Calculated properties

Crystal	Symmetry	Theory	m_e* [m₀]
Li3IBr2	Cc	r2SCAN+rVV10	0.40